Computed values

1. Cd4HgSeTe4 (space group P1), Ga substituting for Cd (site 4 of 4), 1 in 12: DFT-PBEsol substitution energy 0.75 eV